MgMnIr$_2$ (space group R$\bar{3}$m, rhombohedral)
functional: PBEsol
computed E$_g$: 0.00 eV

H4MnBi3NS6 (space group R3)
functional: HISS
computed E$_g$: 2.45 eV

Ta$_3$NbRu$_3$Co (space group Amm2, orthorhombic), +3% [100]/[001] shear strain
functional: AM05
computed E$_g$: 0.00 eV

Fe$_5$Co$_6$In (space group Immm, orthorhombic), (001) plane strained biaxially by +1.6%, remaining dimensions unchanged
functional: HISS
computed E$_g$: 0.00 eV

C$_5$H$_8$BrIN$_2$OS (space group P$\bar{1}$, triclinic)
functional: HSE06+D3(BJ)
computed E$_g$: 3.56 eV

chromium ditelluride, sheet
functional: HSE06
computed E$_g$: 0.00 eV

MgSn$_2$O$_3$ (space group C2/m, monoclinic), (001) in-plane biaxial strain of -2%
functional: DSH
computed E$_g$: 2.55 eV

Hg2PoTe (space group P4/mmm), +1% uniaxial strain along [110]
functional: r²SCAN
computed E$_g$: 0.00 eV